Compound, Space group, Case, Method, Remark, Result
"hydroxylated α-cristobalite SiO2(101) (single silanols, 4.9 OH/nm²)", -, "band of the Si-O stretch of OH bonded to Si (mixed with the motion of the slab's own bonds; bend of OH bonded to Si; the higher in wavenumber of 2 such; 6 modes per cell) at the reacting site after the step O-H* + MoOCl4 → O-MoOCl3* + HCl, 1.6 nm² per periodic cell", rev-vdW-DF2, such values missed their lab check in r2SCAN+rVV10; the product may have lower forms, harmonic wavenumber (intensity-weighted mean) 946 cm-1
bare Ru(0001), -, "gain peak (mostly the symmetric C-H stretch of CH2 bonded to O and Ru) in the infrared difference spectrum (after less before, reacting groups only, field normal to the surface, 20 cm-1 line width) of the step OMe* → H2C=O* + H* (earlier: OMe is adsorbed alone), 1.0 nm² cell", r²SCAN+rVV10, such values missed their lab check in r2SCAN+rVV10; the product may have lower forms, harmonic wavenumber 2961 cm-1
Si(001)-(2×1):H surface (termination intact outside the sites involved), -, "band of the rock of GeH3 bonded to Si (mixed with the motion of the slab's own bonds; 2 modes per cell) at the reacting site after the step Ge2H6(g) → GeH3* + GeH3* (at the two atoms of one dimer (bare Si and bare Sn)), 2.4 nm² per periodic cell", r²SCAN+rVV10, the product may have lower forms, harmonic wavenumber (intensity-weighted mean) 469 cm-1; harmonic wavenumber with D in place of H 373 cm-1
β-Si3N4(0001) with 6.0 NH2 and 6.0 NH per nm², -, "band of the scissor of NH2 bonded to Si (the lower in wavenumber of 2 such; one mode per cell) at the reacting site after the step N-H* + N-Hf(NH2)3* → (N)2Hf(NH2)2* + NH3 (earlier: HfCl4 binds at N-H and loses Cl as HCl, then NH3 replaces the grafted group's Cl with NH2, releasing HCl (three times)), 1.5 nm² cell", PBEsol, such values missed their lab check in r2SCAN+rVV10; the product may have lower forms, harmonic wavenumber 1438 cm-1
bixbyite Y2O3, -, "zirconium-on-yttrium substitution paired with hydrogen at an interstitial site, charge 0, C1 symmetry, local vibrational mode: the 3rd highest of 3", r²SCAN, -, harmonic wavenumber 939 cm-1; harmonic wavenumber (D in place of the defect's H) 694 cm-1
polar orthorhombic HfO2, Pca21, "oxygen vacancy defect paired with hydrogen at an interstitial site, charge -3, at a 3-fold site of O, C1 symmetry, local vibrational mode: the 3rd highest of 3", HSE06 at r²SCAN's lattice, the structure may be metastable in r2SCAN, harmonic wavenumber 879 cm-1
A-type La2O3, -, "germanium-on-lanthanum substitution paired with hydrogen at an interstitial site, charge +2, C1 symmetry, local vibrational mode: the 3rd highest of 3 found about its light atoms, a bend or wag of H across its bond to O", r²SCAN, -, harmonic wavenumber 745 cm-1; harmonic wavenumber (¹⁸O in place of ¹⁶O at a nearby O) 740 cm-1
bare (111)-oriented Ag, -, "band of the rock of CH3 bonded to N (mixed with the antisymmetric N-C stretch of CH3 bonded to N; the 3rd highest in wavenumber of 3 such; one mode per cell) at the reacting site after the step SiMe3(NMe2) → SiMe3* + NMe2*, 1.2 nm² per periodic cell", rev-vdW-DF2, such values missed their lab check in r2SCAN+rVV10; the product may have lower forms, harmonic wavenumber 1009 cm-1
amorphous InGaZnO4 with 6.9 OH per nm², -, "band of the rock of CH3 bonded to C (mixed with the rock of CH2 bonded to C and N; the higher in wavenumber of 2 such; one mode per cell) at the reacting site before the step O-H* + O-SiH2(NEt2)* → (O)2SiH2* + HNEt2 (earlier: SiH2(NEt2)2 binds at O-H and loses NEt2 as HNEt2), 1.2 nm² cell", r²SCAN+rVV10, "such values missed their lab check in r2SCAN+rVV10; one small patch, and a learned potential made the glass", harmonic wavenumber 1131 cm-1
(0001)-oriented α-Al2O3 with a hydroxylated surface (15.3 bridging OH sites/nm²), -, "band of the bend of CH bonded to two C (mixed with the C-C stretch of CH bonded to two C; antisymmetric deformation of CH3 bonded to C; the highest in wavenumber of 7 such; one mode per cell) at the reacting site after the step O-H* + Hf(MeCp)2Me(OMe) → O-Hf(MeCp)2(OMe)* + CH4, 1.4 nm² per periodic cell", r²SCAN+rVV10, such values missed their lab check in r2SCAN+rVV10; the product may have lower forms, harmonic wavenumber 1422 cm-1
4H-SiC, -, "magnesium-on-silicon substitution paired with a phosphorus-on-carbon substitution, 4H polytype, charge 0, Cs but nearly C3v symmetry, local vibrational mode: the 3rd highest of 4, mostly of atoms other than the defect's Mg, in a phonon gap", r²SCAN, "its lab check passed, but had no case like this", harmonic wavenumber 703 cm-1; harmonic wavenumber (¹³C in place of ¹²C at a C 2.52 Å from the defect's Mg) 684 cm-1
Si0.5Ge0.5(100)-(2×1):H (one H bonded to each dimer atom), -, "band of the rock of CH3 bonded to N (mixed with the rock of CH3 bonded to C; the lower in wavenumber of 2 such; 6 modes per cell) at the reacting site after the step Si-H* + Hf(NEtMe)4 → Si-Hf(NEtMe)3* + HNEtMe, 1.2 nm² per periodic cell", rev-vdW-DF2, one random arrangement of the alloy; the product may have lower forms, harmonic wavenumber (intensity-weighted mean) 1077 cm-1
diamond-cubic Ge, Fd-3m, "substitutional nitrogen paired with oxygen at an interstitial site, at the measured lattice, charge -1, C1 symmetry, local vibrational mode: the highest of 4, an asymmetric Ge-O-Ge stretch", r²SCAN, -, "harmonic wavenumber 832 cm-1; harmonic wavenumber (64-site cell, one k-point) 843 cm-1; harmonic wavenumber (¹⁸O in place of ¹⁶O at the defect's O) 790 cm-1; harmonic wavenumber (¹⁵N in place of ¹⁴N at the defect's N) 832 cm-1"